pristine Pt(111), surface Pt atom (bonded to 9 Pt, and to N of the adsorbate; 0.1 Å above the adsorbate-free surface's top heavy atom; one of 2 alike) beside the adsorbed product of the step Hf(NMe2)4 → Hf(NMe2)3* + NMe2*, coverage 0.94 per nm²; r²SCAN+rVV10 (remark: the program warned about the relaxation's electronic state; the product may have lower forms); shortest bond length Pt-Pt: 2.77 Å; longest bond length Pt-Pt: 2.91 Å; bond length Pt-N (to the adsorbate): 2.09 Å